Computed values

monoclinic CuPSe₃ [C2/m]; hybrid DFT (HSE06); calculated bandgap in the monolayer limit 1.12 eV
NASICON-type calcium titanium phosphate (0001), top layer Ti, then 3 O, from the bulk band edges; DFT (r2SCAN); ionization potential 8.92 eV
CdₓPb₁₋ₓSe (x = 0.861) [P6₃mc], chemically disordered alloy; hybrid DFT (HSE06); calculated bandgap 1.64 eV
monoclinic BiTe₂ (201) [C2/m], top layer Te, then Te and 2 Te; r2SCAN+rVV10; surface energy σ 0.43 J m⁻²
ilmenite-type zinc metastannate (0001), top layer Zn, then 3 O, from the bulk band edges; hybrid DFT (HSE06); electron affinity 4.49 eV
B2 NiGa [Pm-3m], (111) surface, ending in Ni over Ga and, on the other side, ending in Ga over Ni; DFT (r2SCAN); average surface energy 1.56 J m⁻²; mean tensile surface stress averaged over in-plane directions 2.9 N/m
monoclinic HfMoO₄ (110) [C2/m], top layer O, then Mo, from the bulk band edges; hybrid DFT (HSE06); electron affinity 4.45 eV
ZnC4N6 [Pnma], (001) surface, ending in N (out of C2N) over 2 C (out of C2N) and N, from the bulk band edges; hybrid DFT (HSE06); ionization potential 7.78 eV
CuPdSbS3 [P212121], Pd on Sb's site; DD-RSH-CAM; ε(0/-1) − E_v 0.34 eV; E_c − ε(0/-1) 1.08 eV
tetragonal PZT 50/50 (Pb₂ZrTiO₆) [P4mm], (110) surface, top layer Pb₂O₂, then ZrTiO₄, from the bulk band edges; hybrid DFT (HSE06); ionization potential 5.46 eV
hexagonal Cs₂Ni₃S₄ [P6₃/mmc], F-for-S substitution, crystallographic site 4f, x/a = 1/3, y/b = 2/3, z/c = 0.65; r2SCAN+rVV10 with HSE06 band edges; 0–0 transition energy for electron capture starting from charge state +1 1.56 eV; reorganization energy for electron capture by the q = +1 defect 0.36 eV; ⟨ħω⟩ (e⁻ capture, initial q = +1) 19 meV; lower-bound Huang-Rhys factor for capture of an electron by the defect with charge +1 19.3; classical NMP barrier (e⁻ capture, initial charge state +1) 0.99 eV; photoluminescence peak energy for radiative recombination of a conduction-band electron with the defect in charge state +1 1.19 eV
orthorhombic Au₂InSn (010) [Pmmn], top layer 2 Au, then InSn; DFT (r2SCAN); work function 4.70 eV